Computed values

crystal	system	method	remark	¹⁷O quadrupolar coupling constant C_Q [MHz]
amorphous Ga-Zn-O with Ga:Zn = 1:2	O atom (bonded to 3 Zn; to 4 Zn without the defect; 3.01 Å from the defect) at an O vacancy (charge +2; the missing O was bonded to 1 Ga and 2 Zn; nearest metals Ga at 1.9 Å, Zn at 2.6 Å, Zn at 3.0 Å, Ga at 3.0 Å and Zn at 3.6 Å)	HSE06 on r2SCAN geometries	such values missed their lab check; a learned potential made the glass	3.09